DFT results

Task: estimate the linear response in r²SCAN result for Nb4CoZn (P4/mcc, No. 124).
Answer: e-ph coupling parameter λ from the r²SCAN meta-GGA 0.73

Task: estimate the linear response in r²SCAN result for KW2O6 (Fm-3m).
Answer: e-ph coupling parameter λ from the r²SCAN meta-GGA 0.24

Task: estimate the linear response in r²SCAN result for Pt5PbSi (P4/mmm, No. 123).
Answer: e-ph coupling parameter λ from the r²SCAN meta-GGA 0.17

Q: What does linear response in r²SCAN give for Pt4PbSb7 (R3, No. 146)?
A: The e-ph coupling parameter λ from the r²SCAN meta-GGA is 0.33.

Q: What does linear response in r²SCAN give for Tc2RhSi2 (I4/mmm, No. 139)?
A: The e-ph coupling parameter λ from the r²SCAN meta-GGA is 0.97.

Task: estimate the linear response in r²SCAN result for PtZnGe (P4_2/mmc, No. 131).
Answer: e-ph coupling parameter λ from the r²SCAN meta-GGA 0.96

Q: What does linear response in r²SCAN give for TlPb6S7 (R-3, No. 148)?
A: The e-ph coupling parameter λ from the r²SCAN meta-GGA is 0.99.

Q: What does linear response in r²SCAN give for PdIn2Te3 (R-3m, No. 166)?
A: The e-ph coupling parameter λ from the r²SCAN meta-GGA is 1.03.

Q: What does linear response in r²SCAN give for LaCu3Al2 (Cmmm)?
A: The e-ph coupling parameter λ from the r²SCAN meta-GGA is 0.34.

Task: estimate the linear response in r²SCAN result for K2AcNb2O7 (I4/mmm, No. 139).
Answer: e-ph coupling parameter λ from the r²SCAN meta-GGA 0.33

Q: What does linear response in r²SCAN give for Ba2Sr2Sn3Si (Imm2, No. 44)?
A: The e-ph coupling parameter λ from the r²SCAN meta-GGA is 0.18.

Task: estimate the linear response in r²SCAN result for LiSn3 (Pm-3m, No. 221).
Answer: e-ph coupling parameter λ from the r²SCAN meta-GGA 1.46

Q: What does linear response in r²SCAN give for Hg3Tl (Pm-3m, No. 221)?
A: The e-ph coupling parameter λ from the r²SCAN meta-GGA is 1.32.

Q: What does linear response in r²SCAN give for SrPtAl (P4/nmm, No. 129)?
A: The e-ph coupling parameter λ from the r²SCAN meta-GGA is 0.44.

Task: estimate the linear response in r²SCAN result for Heusler MgNi2In.
Answer: e-ph coupling parameter λ from the r²SCAN meta-GGA 0.24

Task: estimate the linear response in r²SCAN result for KNb4O5F (P4/mmm, No. 123).
Answer: e-ph coupling parameter λ from the r²SCAN meta-GGA 0.22